First-principles data

RbTlSiSe3 (space group #1) was studied in DFT-LDA (remark: doubtful: it includes the strain energy of another functional's geometry), where its alloy formation enthalpy from the P-1 parent compounds Tl2SiSe3 and Rb2SiSe3 equals -5.596 meV/atom.